DFT results

Crystal	Space group	Case	Method	Result
pyrochlore lutetium dititanate	-	-0.5% uniaxial strain along [001]	r2SCAN	E(ε) − E(0) 0.282 meV atom⁻¹; uniaxial stress (tension positive) -1.589 GPa
Pd₆Ag₃AuSn₂	#8	-	r2SCAN	calculated band-gap energy 0.0 eV